DFT results

According to GGA-PBE, the (100) surface of SnCuAg2 (Pmn21, #31) (4.6 Å slab) has a D(E) averaged from about 0.2 eV below to about 0.2 eV above E_F of 0.498 states/eV per atom.
At the PET-OMat-S (machine-learned potential) level, ordered MnSi0.5Ge0.5 (P21, #4) shows a VRH shear modulus G of 96.77 GPa and a VRH Young's modulus of 224.7 GPa.